Crystal; Space group; Case; Method; Remark; Result
dissociative electron attachment to gas-phase MoCl2(CO) yielding MoCl(CO)⁻ + Cl; -; -; B2GP-PLYP-D3(BJ)//ωB97X-D3(BJ); "not checked against measurements; a ground state's spin is unsure"; thermochemical threshold energy at 0 K 2.24 eV
an O vacancy near the interface of SiO2 on Si0.5Ge0.5(001) strained to Si; -; 0.3 Å into the Si0.5Ge0.5 from interface 1, at a site bonded to 2 Si, Fermi level at the VBM of Si0.5Ge0.5, against O2 molecules; HISS; "one site in one model; not checked against measurements"; formation energy (charge 0) 5.42 eV
Ir_Mo defect in a free-standing 2H-MoTe2 monolayer; -; -; rev-vdW-DF2; -; most stable charge with Fermi level in mid gap 0.00 e
AlH(CH3) adsorbed on Al/Ni-terminated NiAl(110) precovered with 8.5 CO per nm²; -; 0.94 nm² cell; rev-vdW-DF2; the layer rearranges into a higher form than its reference, and a lower one may exist; "net Bader charge on the adsorbate 1.09 e; work function change on adsorption -0.35 eV; highest harmonic wavenumber of the adsorbate 3021 cm-1"
V_O near the SiO2/Si0.75Ge0.25(001) interface, Si0.75Ge0.25 strained to Si; -; 0.2 Å inside the Si0.75Ge0.25 layer from interface no. 2, 2-fold Si coordination; TASK; "one site in one model; shallow levels aren't counted"; stable charge across the gap of Si0.75Ge0.25 0.00 e
orthorhombic TiSi2; Fddd; Zn_Si; optB86b-vdW on r²SCAN geometries; not checked against measurements; solution energy (against bulk Zn and bulk Si) 1.08 eV
amorphous indium gallium zinc oxide with an atomic ratio of In:Ga:Zn = 1:1:4; -; "O atom (bonded to 4 Zn; 3.23 Å from the defect) at an O vacancy (charge 0; the missing O was bonded to 4 Zn; nearest metals Zn at 1.5 Å, Zn at 1.8 Å, Zn at 1.9 Å, Zn at 3.2 Å and Zn at 3.3 Å)"; LAK on r²SCAN geometries; "such values missed their lab check; a learned potential made the glass"; quadrupole coupling C_Q of ¹⁷O -1.76 MHz
inward transport of nitrogen atoms at the (110)-oriented tungsten surface; -; N overlayer of areal density 5.3 nm⁻² (3 atoms per cell), most weakly held atom penetrating from its optimal site no more than 2.15 Å beneath the surface to its optimal site 2.15 to 4.3 Å beneath it, remainder left adsorbed; rev-vdW-DF2 + harmonic transition-state theory; not checked against measurements; "log10 of the rate constant in s⁻¹ (200 °C) -9.7; log10 of the rate constant in s⁻¹ (300 °C) -5.7; log10 of the rate constant in s⁻¹ (400 °C) -3.0"
amorphous indium gallium zinc oxide with an atomic ratio of In:Ga:Zn = 5:1:6; -; "In atom (neighbours O at 2.07, 2.15, 2.17, 2.20, 2.28 and 2.30 Å; nearest metal Zn at 2.90 Å; 3.91 Å from the defect) at interstitial H (charge 0; as H on metal; nearest metals Zn at 1.6 Å, Zn at 1.8 Å, Zn at 2.4 Å, Zn at 3.2 Å and Zn at 3.3 Å)"; LAK on r²SCAN geometries; "a learned potential made the glass; the structure isn't a minimum in HSE06; this form is never the stable one in HSE06"; "net s spin on the atom (in its PAW sphere) -0.002 electrons; net p spin on the atom (in its PAW sphere) -0.001 electrons; net d spin on the atom (in its PAW sphere) 0.001 electrons"
Σ7 (111) twist grain boundary in rock-salt MgO; -; -; r2SCAN meta-GGA; "from thin grains and few k-points, so it can be tenths of an eV off; the two grains' band edges are offset, which narrows the gap"; "highest occupied level relative to the bulk valence band maximum 0.02 eV; lowest empty level relative to the bulk conduction band minimum -0.06 eV"
cubic Ta; Im-3m; free-standing (110) slab, 0.47 nm thick,, 2 monolayers, 300 K, transport along [001]; r2SCAN meta-GGA; not checked against measurements; "ballistic conductance per width 13.7 G₀/nm; ballistic conductance per cross-sectional area 2.27 ×10¹⁵ S/m²; ratio to the bulk's ballistic conductance per area 1.29; ratio to the bulk's conductivity (at the same constant relaxation time) 1.27"
an isolated pair of neutral Si atoms; -; lowest electronic state found, relative to the separate atoms; scalar-relativistic LDA; not checked against measurements; "interaction energy (0.4 Å apart) 949.7 eV; interaction energy (0.45 Å apart) 734.8 eV; interaction energy (0.5 Å apart) 546.5 eV; interaction energy (0.6 Å apart) 306.3 eV; interaction energy (0.7 Å apart) 181.4 eV; interaction energy (0.8 Å apart) 113.3 eV"
bare Cu(111) versus amorphous Si3N4 with 4.3 F and 4.3 NH per nm²; -; initial uptake of HfCl4 with no inhibitor, precursor at 10 Pa; transition-state theory on r²SCAN+rVV10 (no better than guessing on published processes); "this method missed its lab check on sticking probabilities; first steps on ideal surfaces, not a film's selectivity; one patch of a glass that a learned potential made; the limits are for a further step that takes 1 s or no time; the slab has a lower form; this approach missed its lab check on selectivity"; "lower limit of log10 of the uptake rate on Cu(111) over that on fluorinated Si3N4 (150 °C) 3.4; lower limit of log10 of the uptake rate on Cu(111) over that on fluorinated Si3N4 (250 °C) 0.4; lower limit of log10 of the uptake rate on Cu(111) over that on fluorinated Si3N4 (350 °C) -1.6; upper limit of log10 of the uptake rate on Cu(111) over that on fluorinated Si3N4 (150 °C) 6.4; upper limit of log10 of the uptake rate on Cu(111) over that on fluorinated Si3N4 (250 °C) 5.9; upper limit of log10 of the uptake rate on Cu(111) over that on fluorinated Si3N4 (350 °C) 5.6"
O-doped rock-salt (Fm3̄m) Ga0.75Sc0.25N with 12.5% O on the anion sublattice and 4.17% charge-compensating vacancies on the cation sublattice; -; fully relaxed, single Ga34Sc12N42O6 SQS; DFT-LDA; not checked against measurements; lattice constant a 4.253 Å
samarium-doped ZrO2, monoclinic P21/c polymorph, 18.8% cation-site substitution, 4.69% of O sites vacant as compensation; -; fully relaxed, single Zr26Sm6O61 SQS; GGA-PBEsol; not checked against measurements; mean optical permittivity 5.08
substitutional nitrogen impurity (N_O) in an amorphous oxide of In and Zn in the atomic ratio 1:5; -; O site, d(O–Zn) = 1.93, 1.99, 2.04, 2.07 Å in the pristine structure; HSE06 hybrid DFT; "a learned potential made the glass; not checked against measurements, and a related check on crystals missed; a single hole may be bound too weakly; one site in one model"; effective correlation energy U -0.43 eV
an adlayer of Cp on Al/Co-terminated CoAl(110); -; 0.91 nm² cell; r²SCAN+rVV10//rev-vdW-DF2; "not checked against measurements; the energy of spin polarization is rev-vdW-DF2's; the slab's lower magnetic state isn't used"; mean formation energy per adsorbate (4.4 per nm², against CH4(g) and H2(g)) 5.61 eV
antipolar orthorhombic (Pbca) HfO2 doped with 3.12 cat.% Mg, charge-compensated by oxygen vacancies on 1.56% of the O sites; -; in-plane lattice fixed to the polar phase's (001) plane at -1% biaxial strain, most stable orientation of this phase, one Hf31MgO63 special quasirandom structure; r²SCAN+rVV10; -; "effective coordination number of Mg 5.9; mean bond length of Mg 2.118 Å; effective coordination number of Hf 6.8; mean bond length of Hf 2.124 Å; effective coordination number of O 3.4; mean bond length of O 2.122 Å"
gas-phase dissociative electron attachment e⁻ + SiH2(SMe) → SiH(SMe) + H⁻; -; -; ωB97M-V//ωB97X-D3(BJ); not checked against measurements; thermochemical threshold energy at 0 K 1.35 eV
single gas-phase pair of neutral V and Ta atoms; -; different orbitals for different spins, lowest state found; scalar-relativistic Hartree-Fock; unlike r2SCAN's; "net number of unpaired spins (0.35 Å apart) 0.00; net number of unpaired spins (1.3 Å apart) 2; net number of unpaired spins (1.4 Å apart) 2; net number of unpaired spins (1.6 Å apart) 0.00"
rock salt-type AlN:Zn,Hf (25% Zn, 25% Hf, relative to all cations); -; fully relaxed, single Al24Zn12Hf12N48 SQS; GGA-PBEsol; not checked against measurements; lattice constant a 4.274 Å
elementary step AlBr2I* + * → AlBrI* + Br* on Al3Ti(110) with Al termination; -; -; harmonic transition-state theory on optB88-vdW//rev-vdW-DF2; the same calculation in rev-vdW-DF2 missed its lab check on barriers; "log10 of the forward rate constant in s⁻¹ (200 °C) 11.5; log10 of the forward rate constant in s⁻¹ (300 °C) 11.7; log10 of the forward rate constant in s⁻¹ (400 °C) 11.8; log10 of the backward rate constant in s⁻¹ (300 °C, per site at unit coverages) 11.9; log10 of the reaction probability per collision from the gas (300 °C) 0.0"
single gas-phase pair of neutral K and Mn atoms; -; state: lowest found, energy reference: free atoms; scalar-relativistic ωB97M-V; not checked against measurements; "interaction energy (3 Å apart) 0.235 eV; interaction energy (3.25 Å apart) 0.019 eV"
dissociation of adsorbed Al(C2H5) into Al* and C2H5* on Al/Rh-terminated RhAl(110); -; -; optB88-vdW//rev-vdW-DF2; the same calculation in rev-vdW-DF2 missed its lab check; activation barrier from the adsorbed reactant 1.38 eV
wurtzite InN; P63mc; F on N's site, charge +2, no free-carrier scattering, 1e20 defects/cm³; HSE06 (partly with r²SCAN force constants) + T-matrix and Boltzmann transport; "the same calculation in r2SCAN missed its lab check on dopants that give free carriers; the defect's scattering is probably a little low"; "mean phonon-defect scattering rate from the force-constant change alone (0.5 THz) 0.012 ns⁻¹; mean phonon-defect scattering rate from the force-constant change alone (1 THz) 0.27 ns⁻¹; mean phonon-defect scattering rate from the force-constant change alone (1.5 THz) 2.6 ns⁻¹; mean phonon-defect scattering rate from the force-constant change alone (2 THz) 38 ns⁻¹; mean phonon-defect scattering rate from the force-constant change alone (3 THz) 61 ns⁻¹; mean phonon-defect scattering rate from the force-constant change alone (4 THz) 50 ns⁻¹"
intrinsic fault in the (111) stacking of a random fcc Cu0.833Ni0.167 alloy; -; local composition same as the bulk alloy (unsegregated); PBEsol on r²SCAN geometries; the same calculation in r2SCAN missed its lab check; fault energy 69.6 mJ/m²
gas-phase ion-pair formation e⁻ + SiBr(NMe2)2 → Si(NMe2)2⁺ + Br⁻ + e⁻; -; -; B2GP-PLYP-D3(BJ)//ωB97X-D3(BJ); not checked against measurements; thermochemical threshold energy at 0 K 6.38 eV
single gas-phase pair of neutral V and Sb atoms; -; most stable electronic state found, plus sign indicates excess positive charge on the Sb side; scalar-relativistic r²SCAN; -; "dipole moment (1.2 Å apart) -1.70 D; dipole moment (1.3 Å apart) -1.54 D; dipole moment (1.4 Å apart) -0.39 D; dipole moment (1.5 Å apart) -1.19 D; dipole moment (1.6 Å apart) -1.83 D; dipole moment (1.8 Å apart) -2.64 D"
single gas-phase pair of neutral K and Os atoms; -; lowest electronic state found, classical scattering, repulsive part of the potential, K projectile on a stationary Os target, lab-frame energy; scalar-relativistic r²SCAN; not checked against measurements; "nuclear stopping cross section (at 121 eV) 142 eV Å²; nuclear stopping cross section (at 362 eV) 270 eV Å²; nuclear stopping cross section (at 1206 eV) 498 eV Å²; nuclear stopping cross section (at 3617 eV) 779 eV Å²"
bare copper(111); -; "reaction [C2H5S]* + HfCl4 → Cl* + [C2H5S]HfCl3 at a full inhibitor layer of ethanethiol (bound by EtSH → C2H5S* + ½ H2; 6.1 per nm²), 1.48 nm² periodic slab model"; r²SCAN+rVV10; not checked against measurements; reaction energy (from the separated reactants to the adsorbed products) 0.63 eV
added Cu atom in a-Ni50Ta50; -; optimized from starting points in the largest free-volume pockets, avg. over sites; r2SCAN meta-GGA; a learned potential made the glass; "Bader charge of Cu (at the easiest hop's saddle) -0.64 e; Bader volume of Cu (at the easiest hop's saddle) 13.2 Å³; magnetic moment of Cu (at the easiest hop's saddle) 0.0 μB; distance from Cu to its nearest atom (at the easiest hop's saddle) 2.33 Å"
amorphous Si40O70 (SiOₓ, x = 1.75); -; reaction Si-O + HF → Si-F + H-O of one molecule with one Si-O bond, for one 1.65 Å bond between the attacked Si (bound to 3 O, 1 Si) and the leaving O (bound to 2 Si, bond angle 135°), selected for a low-energy transition state; r²SCAN on r²SCAN+rVV10 geometries; "barely checked against measurements; the glass is a bond-switching model; probably about 0.2 eV too low, to judge by coupled cluster on molecules"; "transition-state energy (relative to the free gas and the empty glass) 0.30 eV; activation barrier (from the molecule's lowest state beside the bond) 0.68 eV"